Simulation summary

| compound | space group | system | method | remark | energy of substitution [eV] |
|---|---|---|---|---|---|
| SrAg7Zn5 | C2 | Cd substituting for Zn (next to 6 Ag and 4 Zn), 1 in 10 | r2SCAN meta-GGA | - | 0.05 |
| trigonal PdTl2F6 | P-3m1 | indium-on-thallium substitution (In_Tl), substituted fraction x = 1/6 | r2SCAN+rVV10 | - | 0.32 |
| cubic Ir3Sn7 | Im-3m | platinum-on-iridium substitution (Pt_Ir), substituted fraction x = 1/12 | GGA-PBEsol | - | 0.16 |
| TaMoS3Te | P2/m | In substituting for Mo, 1 in 4 | HSE06+D3(BJ) | - | 3.71 |
| tetragonal MoPd12Sn3 | P4/mmm | lead-on-tin substitution (Pb_Sn) (site 1 of 2), substituted fraction x = 1/6 | DFT-LDA | doubtful: it includes the strain energy of another functional's geometry | 1.02 |
| RbK3Au2P2 | Pm | Ba substituting for K (site 2 of 3), 1 in 12 | r2SCAN meta-GGA | doubtful | 0.00 |
| anorpiment (As2S3) | P-1 | Sb substituting for S (site 5 of 6), 1 in 24 | r2SCAN+D3(BJ) | - | 1.48 |
| chalcopyrite AgAlSe2 | - | lead-on-silver substitution (Pb_Ag), substituted fraction x = 1/10 | HSE06 hybrid DFT | doubtful: it includes the strain energy of another functional's geometry | 1.99 |
| monoclinic Cu2CdSnSTe3 | Cm | arsenic-on-tellurium substitution (As_Te) (site 2 of 2), substituted fraction x = 1/12 | GGA-PBEsol | - | 0.61 |
| L10 CoPt | P4/mmm | Ca substituting for Pt, 1 in 16 | PET-OMat-S (machine-learned potential) | - | 1.13 |
| monoclinic Ta2PdSe6 | C2/m | hafnium-on-tantalum substitution (Hf_Ta), substituted fraction x = 1/6 | vdW-DF2 | doubtful: it includes the strain energy of another functional's geometry | -1.36 |
| hexagonal Na3Ca3AlP4 | P6_3mc | selenium-on-phosphorus substitution (Se_P) (4-fold site), substituted fraction x = 1/16 | r2SCAN+rVV10 | - | -0.24 |
| cinnabar-type HgSe | - | nickel-on-mercury substitution (Ni_Hg), substituted fraction x = 1/12 | MACE-MPA-0 (machine-learned potential) | doubtful: it includes the strain energy of another functional's geometry | 0.73 |
| tetragonal ZrCuGeAs | P4/nmm | nickel-on-copper substitution (Ni_Cu), substituted fraction x = 1/8 | HSE06 hybrid DFT | - | -0.45 |
| monoclinic Pb5SnTe6 | P2/m | antimony-on-tellurium substitution (Sb_Te) (site 2 of 4), substituted fraction x = 1/12 | r2SCAN meta-GGA | - | 1.22 |
| trigonal InAl5Sb6 | P3m1 | tin-on-indium substitution (Sn_In), substituted fraction x = 1/4 | HSE06 hybrid DFT | doubtful: it includes the strain energy of another functional's geometry | 1.25 |
| orthorhombic Cd2MnHgTe4 | Pmm2 | bismuth-on-manganese substitution (Bi_Mn), substituted fraction x = 1/4 | rMS-RPBEl | doubtful: it includes the strain energy of another functional's geometry | 1.73 |
| L12 PdCu3 | Pm-3m | As substituting for Cu, 1 in 24 | HSE06 hybrid DFT | doubtful: it includes the strain energy of another functional's geometry | -0.71 |
| trigonal YPdZn | P31m | gold-on-zinc substitution (Au_Zn), substituted fraction x = 1/9 | HSE06 hybrid DFT | - | -0.44 |
| Y4Zn3In | R-3m | Hg substituting for In, 1 in 4 | BEEF-vdW | doubtful: it includes the strain energy of another functional's geometry | 0.29 |
| cubic Sr2AlNbO6 | Fm-3m | nickel-on-niobium substitution (Ni_Nb), substituted fraction x = 1/4 | HSE06 hybrid DFT | doubtful: it includes the strain energy of another functional's geometry | 10.89 |
| NbWIr6 | P-6m2 | Mn substituting for W, 1 in 6 | SevenNet-0 (machine-learned potential) | - | 0.41 |
| hexagonal Ta2N | P-31m | cadmium-on-tantalum substitution (Cd_Ta), substituted fraction x = 1/18 | optB88-vdW | doubtful: it includes the strain energy of another functional's geometry | 3.22 |
| Cd2Zn2SSe3 | Amm2 | Hg substituting for Cd, 1 in 8 | PET-OMAD-S (machine-learned potential) | - | 0.78 |
| V2Mo2Al3 | R-3m | Ta substituting for Mo, 1 in 8 | PET-OMat-S (machine-learned potential) | - | 0.44 |
| triclinic TeI4 | P-1 | sulfur-on-iodine substitution (S_I) (1-fold site), substituted fraction x = 1/24 | HSE06+D3(BJ) | doubtful: a missing or small moment may come from starting with too little spin, or none | 2.01 |
| orthorhombic CN | Pnnm | aluminum-on-nitrogen substitution (Al_N), substituted fraction x = 1/16 | GGA-PBEsol | - | 4.36 |
| rhombohedral CaMo6S8 | R-3 | boron-on-sulfur substitution (B_S) (next to 1 Ca and 3 Mo), substituted fraction x = 1/16 | HSE06 hybrid DFT | doubtful: it includes the strain energy of another functional's geometry | 3.78 |
| hexagonal V2MoB6 | P6/mmm | tungsten-on-vanadium substitution (W_V), substituted fraction x = 1/6 | HSE06 hybrid DFT | doubtful: it includes the strain energy of another functional's geometry | 2.23 |
| Co2AlSi2 | P-3m1 | Cr substituting for Al, 1 in 6 | GGA-PBEsol | - | 1.77 |
| hexagonal La3CSb | P6_3/mmc | lead-on-antimony substitution (Pb_Sb), substituted fraction x = 1/6 | r2SCAN+rVV10 | - | 0.92 |
| MgZnSSe | Cm | Li substituting for Zn (next to 1 S and 3 Se), 1 in 8 | r2SCAN meta-GGA | - | 0.63 |